First-principles data

crystal & symmetry & case & method & result & lab value \\
\hline
Mg3La & P6_3/mmc, No. 194 & - & r2SCAN & formation energy per atom -0.10 eV per atom & Mg3La (Fm-3m): formation enthalpy = -12.9 kcal/mol (298 K) \\
Ba6Mg2In & Fmmm, No. 69 & - & HSE06 & DOS within ~0.2 eV of EF 0.793 states/eV per atom & - \\
CrBO4 (100) surface & I-4, No. 82 & thickness t = 4.6 Å & PBEsol+U & IP 7.56 eV & - \\
BaFe2H6 & P6/mmm & (10-11) surface, 12.3 Å film & HSE06 & DOS within ~0.2 eV of EF 0.037 states/eV per atom; electron spin polarization in an energy window around EF 88.29 %; maximum local spin moment 2.903 Bohr magnetons & - \\